[AM05] Na2IrO3 in C2/m: spin magnetic moment of Ir = 0.44 μ_B; vs experimental value: ordered moment = 0.22 μB (for Ir, zigzag order, neutron diffraction)